Simulation summary

Pb-Cu compound PbCu2 (space group #139); EAM (force field); elastic constant C44 26.63 GPa; Poisson's ratio (Hill average) 0.378; longitudinal speed of sound in a polycrystal 3.321 km/s; transverse speed of sound in a polycrystal 1.472 km/s; elastic Debye temperature 189.3 K
cubic Na3PSe4 (space group I-43m); DFT (PBE); lowest optical phonon at the zone centre (negative if imaginary) 62.59 cm⁻¹; birefringence (extraordinary less ordinary index) 0.000
thortveitite-type Zn2V2O7, -1.2% uniaxial strain along [100]; DFT-LDA; mean electron effective mass 1.30 electron masses
Fe-Co-Ni compound Fe2CoNi (space group #123), +1% uniaxial strain along [001]; DFT-LDA; volume 10.6 Å³ per atom